DFT results

MnFe3N (P4/mmm), +6.75% shear strain between [001] and [110] by PBEsol → net spin moment 1.66 Bohr magnetons per atom
Mo6NiS8 (R-3), at 4 GPa by PBEsol → net spin moment 0.02 Bohr magnetons per atom
TiV2NbO8 (Pm), +2% biaxial strain in the (010) plane by r2SCAN → net spin moment 0.25 Bohr magnetons per atom
BaSrMnWO6 (F-43m), at 12 GPa by r2SCAN (remark: doubtful: the k-mesh, or the interpolation on it, may be too coarse) → net spin moment 0.38 Bohr magnetons per atom
Co3Fe (Pm-3m) by MS2 → net spin moment 1.97 Bohr magnetons per atom
Mn3NiN (P-4m2), +2.4% biaxial strain in the (001) plane by AM05 → net spin moment 0.00 Bohr magnetons per atom
MnPtCo6 (P4/mmm), +3.38% shear strain between [001] and [100] by PBEsol (remark: not the ground state) → net spin moment 1.44 Bohr magnetons per atom
HfVSe4, two-dimensional crystal by PBE → net spin moment 0.00 Bohr magnetons per atom
Mn2Ir2SnSi (Pmn21), -2% biaxial strain in the (001) plane by PBE → net spin moment 1.24 Bohr magnetons per atom
W5Re12Mn12 (R3m) by PBE → net spin moment 0.02 Bohr magnetons per atom
YbReMnSb2 (P3m1), at 4 GPa by MS2 (remark: 4f moments left out) → net spin moment 0.47 Bohr magnetons per atom
Cr3MnSe4 (P2/m), +3.6% uniaxial strain along [100], other dimensions held by r2SCAN → net spin moment 0.10 Bohr magnetons per atom
Fe2Ti2O7 (C2/m) by r2SCAN → net spin moment 0.00 Bohr magnetons per atom
Rb3KCr2O5 (C2/c) by PBE+U → net spin moment 0.00 Bohr magnetons per atom
thortveitite-type Mn2V2O7 by PBE+U → net spin moment 0.91 Bohr magnetons per atom
Ge2VSbS5 (P3m1) by rev-vdW-DF2 → net spin moment 0.22 Bohr magnetons per atom